DFT results

glaserite-type Rb3Lu(PO4)2
functional: r2SCAN meta-GGA
in-plane (ab) electron effective mass: 0.45 m0
electron mass parallel to the c-axis: 0.48 m0